r2SCAN on r2SCAN+rVV10 geometries run on bare α-Al2O3(0001), intact adsorbed RuCp2, coverage 0.73 per nm² finished: ΔE_vac (adsorbate-covered minus adsorbate-free surface) = -0.89 eV
r2SCAN on r2SCAN+rVV10 geometries run on a-SiO2 (4.1 OH/nm²), reacted SiH2 (inserted into a surface Si-O bond), adsorbed at an areal density of 0.69/nm² (remark: one small patch, and a learned potential made the glass; the surface is metastable, as it has a lower form; other products may be lower) finished: ΔE_vac (adsorbate-covered minus adsorbate-free surface) = -0.24 eV